First-principles data

- CsCrS$_2$ [R-3m], Br$_\text{S}$, substitution level 1/14: DFT (r2SCAN) net spin moment of the cell 22 μB, largest spin moment on one atom 3.056 μB
- ZnI$_2$O$_6$ [P2$_1$], Si$_\text{I}$ (site 1 of 2), 12.5% Si-doped: DFT (r2SCAN) net spin moment of the cell 1.001 μB, largest spin moment on one atom 0.235 μB